PET-OMat-S (machine-learned potential) run on hexagonal CoMnGe (P6_3/mmc), +2.4% biaxial strain in the (10-10) plane, other dimensions held finished: energy difference ΔE with respect to the unstrained lattice = 12.47 meV atom⁻¹, avg. in-plane stress (+ = tension) = 6.271 GPa
r2SCAN run on Al2SrS4 (I422), -1.6% biaxial strain in the (110) plane finished: energy difference ΔE with respect to the unstrained lattice = 3.928 meV atom⁻¹, avg. in-plane stress (+ = tension) = -1.704 GPa
LDA run on Si (Ia-3), +1.8% shear strain between [001] and [110] finished: energy difference ΔE with respect to the unstrained lattice = 1.206 meV atom⁻¹, shear stress = 1.202 GPa
MACE-MPA-0 (machine-learned potential) run on InB4NAs4 (R3m), +2.4% biaxial strain in the (10-10) plane, other dimensions held finished: energy difference ΔE with respect to the unstrained lattice = 13.50 meV atom⁻¹, avg. in-plane stress (+ = tension) = 5.793 GPa
LDA run on BN (F-43m), +2.4% uniaxial strain along [111] finished: energy difference ΔE with respect to the unstrained lattice = 10.07 meV atom⁻¹, applied uniaxial stress (σ > 0 for tension) = 22.85 GPa
r2SCAN run on PbSnAg2Br6 (Cm), +1% biaxial strain in the (001) plane finished: energy difference ΔE with respect to the unstrained lattice = 0.404 meV atom⁻¹, avg. in-plane stress (+ = tension) = 0.163 GPa
PET-OMat-S (machine-learned potential) run on GaAlAsSb (R3m), +4.5% shear strain between [11-20] and [0001] finished: energy difference ΔE with respect to the unstrained lattice = 4.865 meV atom⁻¹, shear stress = 1.274 GPa
HSE06 run on In3Hg3As2PSe3 (Cm), +3% biaxial strain in the (010) plane finished: energy difference ΔE with respect to the unstrained lattice = 19.12 meV atom⁻¹, avg. in-plane stress (+ = tension) = 2.804 GPa